Computed values

With transition-state theory on r2SCAN+rVV10 (no better than guessing on published processes), we obtain for the initial uptake of bis(ethylcyclopentadienyl)ruthenium after the inhibitor hexanethiol (100 Pa; a full layer wherever it stays) on pristine Cu(111) against a methylated amorphous SiO$_{2}$ model of SiOCH bearing 2.8 Si-CH$_{3}$ and 1.4 OH groups per nm² (precursor partial pressure 10 Pa) (remark: this method missed its lab check on sticking probabilities; first steps on ideal surfaces, not a film's selectivity; one patch of a glass that a learned potential made; the slab may have a lower form; this approach missed its lab check on selectivity; uptake on Cu(111) is rough; uptake on SiOCH may be too high) a log10 of the ratio of the uptake rate on Cu(111) to that on SiOCH at 250 °C of -39.8.